First-principles data

Mg_4 on Si(100)-(2×1) fully terminated by H at one H per dimer atom, most stable structure that is 3D or stands on the surface
functional: r2SCAN+rVV10
smallest Mg-Mg separation within the cluster: 2.94 Å
shortest distance to a surface H atom: 2.37 Å
net atomic charge summed over the cluster, Bader method: 2.47 e
net Hirshfeld spin moment of the cluster: 0.0 Bohr magnetons
adhesion energy from a single-point free-cluster reference at the supported geometry (positive if bound): 1.42 eV